DFT results

| formula | space group | case | functional | theoretical band gap E_g [eV] |
|---|---|---|---|---|
| Si7C(100) | I-42m | 10.3-Å-thick slab | HISS | 0.69 |